rev-vdW-DF2 predicts that MoCl4 on C2H5/Mo(110) at a precoverage of 3.6 C2H5/nm² (lateral cell area: 1.12 nm²) (remark: it may split as it lands) has a minimum Mo-Mo bond length between adsorbate and surface of 2.56 angstrom, a closest Cl(ads)–Mo(surf) contact of 2.53 angstrom and a d_max(Mo-Cl) within the adsorbate of 2.58 angstrom.